DFT results

Compound	Symmetry	Case	Method	Remark	Binding energy (positive if they attract) [eV]
Cu	Fm-3m	substitutional Al-F pair (both on Cu sites), 108-site supercell, 1.80 Å apart, on lattice sites 2.53 Å apart, sharing 4 host neighbours	RPBE on rescaled r²SCAN geometries	the same calculation in r2SCAN missed its lab check on indium's pairs in Cu and Ag	0.490